BeB2S4 (space group I-4, #82) was studied in HSEsol, where its formation energy equals -0.70 eV per atom. Within r2SCAN+rVV10, CsRb2TlNd4Te8 (space group C2/m, #12) is found to have a formation energy of -1.56 eV per atom. ordered Hf0.5Zr0.5O2 (space group P21, #4) was studied in r²SCAN, where its formation energy equals -3.75 eV per atom. Within r²SCAN, Ag3Sn5P6 (silver tin phosphide) (space group I-43m, #217) is found to have a formation energy of -0.04 eV per atom. ZnInPS (space group R3m, #160) was studied in r2SCAN+rVV10, where its formation energy equals -0.59 eV per atom. Within HSE06, rock salt magnesium sulphide (space group Fm-3m, #225) is found to have a formation energy of -1.59 eV per atom. In experiments on it, the formation enthalpy is -348 kJ/mol (niningerite, 298.15 K). Within r²SCAN, K12WO6 (potassium tungsten oxide) (space group P21/c, #14) is found to have a formation energy of -1.26 eV per atom. LiZn2Ge (lithium zinc germanide) (space group F-43m, #216) was studied in r²SCAN, where its formation energy equals -0.03 eV per atom. AgCuZnAlSe4 (space group I-4, #82) was studied in r2SCAN+rVV10, where its formation energy equals -0.56 eV per atom. Within r2SCAN+rVV10, InAsS (space group Pnma, #62) is found to have a formation energy of -0.45 eV per atom. Within r²SCAN, CaAu3HgBi (space group R3m) is found to have a formation energy of -0.38 eV per atom. Ba4ZrTi2SnO12 (space group R-3m, #166) was studied in HSE06, where its formation energy equals -3.03 eV per atom.